Computed values

YMnNi4 [#216] was studied in r²SCAN+SOC, where its net spin moment equals 0.93 μB per atom.

Fe6CoRh [#115] was studied in DFT (r2SCAN) (remark: doubtful), where its net spin moment equals 2.36 μB per atom.